Simulation summary

regular Si-Si bond + Cl near the SiO₂/Si(001) interface (model 2), 1.9 angstroms inside the silicon from interface 1 by DFT-r2SCAN (remark: one site in one model; the passivant doesn't stay bonded at the defect; the defect moves or rebonds away from this site; includes a wider rearrangement of the stack; the same calculation in HSE06 missed its lab check) => +1/-1 trap level above the silicon valence band edge 0.26 eV